[RPA@r2SCAN] TaNiAgAl in F-43m, cubic: formation enthalpy = 0.1 eV/atom
[RPA@r2SCAN] Na2AlH5 in P4/mmm, tetragonal: formation enthalpy = -0.2 eV/atom
[LDA] ordered BiSn0.5Ge0.5SbTe4 in Pm, monoclinic (remark: doubtful: it includes the strain energy of another functional's geometry): formation enthalpy = -0.2 eV/atom
[SCAN+rVV10] Al8Sn in I4/mmm, tetragonal: formation enthalpy = 0.1 eV/atom